| formula | case | functional | remark | result |
|---|---|---|---|---|
| hydroxylated bixbyite Y2O3(111), with 3.1 bridging OH per nm² | Al atom (in C2H6Al; bonded to 2 C, and to 2 O of the surface) of the adsorbed product of the step O-H* + AlMe3 → O-AlMe2* + CH4, coverage 0.52 per nm² | r²SCAN ΔSCF on r²SCAN+rVV10 geometries | its lab check passed, but had no case like this; its calibration, in a metal, may not carry over; the product may have lower forms | BE(Al 2p3/2) relative to E_vac of the surface prior to adsorption (single-line experimental calibration) 76.59 eV |
| Ge(100)-(2×1) with every dimer capped by one OH and one H, the OH groups aligned on one side of the row | Al atom (in C4H10AlO; bonded to O and C, and to 2 O of the surface) of the adsorbed product of the step O-H* + AlMe2(OiPr) → O-AlMe(OiPr)* + CH4, at a coverage of 0.78/nm² | PBEsol ΔSCF on r²SCAN+rVV10 geometries | its lab check passed, but had no case like this; its calibration, in a metal, may not carry over; the product may have lower forms | BE(Al 2p3/2) relative to E_vac of the surface prior to adsorption (single-line experimental calibration) 77.71 eV |
| pristine aluminum (111) substrate | surface Al atom (bonded to 9 Al, and to Cl of the adsorbate; 0.2 Å above the adsorbate-free surface's top heavy atom; one of 2 alike) beside intact adsorbed SiHCl3, at a coverage of 0.91/nm² | r²SCAN ΔSCF on r²SCAN+rVV10 geometries | its lab check passed, but had no case like this; partly dissociated, with a bond stretched by over 18%; at best metastable, as a reacted form is lower | Al 2p3/2 BE (vs. E_F, one-point calibration to experiment) 73.05 eV; binding energy offset of the aluminum 2p3/2 photoemission peak from the substrate's own peak 0.40 eV; initial-state part of BE(Al 2p3/2) − BE(substrate Al 2p3/2) 0.38 eV; final-state (screening) contribution to the Al 2p3/2 binding energy shift from the substrate line 0.02 eV |
| bare Cu(111) | Al atom (bonded to 3 O, and to Cu of the surface) of intact adsorbed Al(OMe)3, coverage 1.14 per nm² | RPBE ΔSCF on r²SCAN+rVV10 geometries | its lab check passed, but had no case like this; its calibration, in a metal, may not carry over | Al 2p3/2 BE (vs. E_F, one-point calibration to experiment) 72.99 eV |
| α-Al2O3(0001) chlorinated to 5.1 terminal Cl and 5.1 bridging OH per nm² | surface Al atom (bonded to 3 O, H and Cl; 1.9 Å below the adsorbate-free surface's top heavy atom) beside the adsorbed product of the step O-H* + SiH2(NEt2)2 → O-SiH2(NEt2)* + HNEt2, at a coverage of 0.73/nm² | HSE06 ΔSCF on r²SCAN+rVV10 geometries | its lab check passed, but had no case like this; its calibration, in a metal, may not carry over; the product may have lower forms | BE(Al 2p3/2) relative to E_vac of the surface prior to adsorption (single-line experimental calibration) 81.44 eV |